First-principles data

Calculations on the reaction H* + H* → H2(g) (recombinative desorption) at the two atoms of one dimer (Si-H and Si-H) on H-covered Si(001)-2×1, strained by −3.0% in its plane (surface supercell of 2.22 nm²) with ωB97M-V//r2SCAN+rVV10 with a CCSD(T) cluster correction (remark: r2SCAN+rVV10 missed its lab check on barriers) yield a forward activation energy of 2.94 eV and a reverse activation barrier measured from the adsorbed final state of 0.74 eV.
Calculations on the reaction Cl* + aniline → NHPh* + HCl on Cl-terminated α-cristobalite SiO2(101) (4.9 Cl/nm²) (supercell area of 1.63 nm²) with rev-vdW-DF2//r2SCAN+rVV10 (remark: r2SCAN+rVV10 missed its lab check on barriers) yield a reaction barrier from the adsorbed state of 1.10 eV and a transition-state level, with the zero of energy at the separated reactants of 0.72 eV.